PdIrGeSi in Pmn2_1
functional: r2SCAN+rVV10
cell volume per atom: 15.0 A^3/atom

InGeTe in R-3m
functional: r2SCAN+rVV10
cell volume per atom: 31.1 A^3/atom